Simulation summary

According to HSE06 on r2SCAN geometries, an O atom (bonded to 2 In and 1 Ga; 3.14 Å from the defect) at an O vacancy holding one H (charge +1; as H on metal; the missing O was bonded to 1 In, 1 Ga and 1 Zn; nearest metals Zn at 2.0 Å, Ga at 2.0 Å, In at 2.5 Å, Ga at 2.7 Å and Ga at 3.1 Å) in amorphous InGaZnO4 (remark: such values missed their lab check; a learned potential made the glass) has an electric quadrupole coupling constant C_Q of the O-17 nucleus of 5.88 MHz.